SnO2 in non-crystalline form, one Ne atom, solute at rest in its lowest-energy site in one amorphous cell, centred 2.35 Å from the nearest atom of the solute-free host, minimum solute–host separation r(Ne–O) = 2.45 Å
functional: r2SCAN+rVV10
remark: a learned potential made the glass
guest harm. vib. freq. (highest, glass fixed): 240 cm-1
2nd largest harmonic wavenumber of the guest species with the host immobilized: 220 cm-1
guest harm. vib. freq. (3rd highest, glass fixed): 180 cm-1